| crystal | space group | system | method | result |
|---|---|---|---|---|
| InB3N4 | #187 | - | LDA | average DOS within approximately ±0.2 eV of the Fermi level 0.080 states/eV per atom |
| ScInN2 | #166 | - | MACE-MPA-0 (machine-learned potential) | min. optical phonon freq. at Γ (imag. as negative) 93.14 cm-1 |
| skutterudite RhSb3 | - | under biaxial strain of +1.2% in the (001) plane | LDA | calculated bandgap 0.0 eV |
| Al3Sb2As | #156 | - | SevenNet-0 (machine-learned potential) | bulk modulus 53 GPa |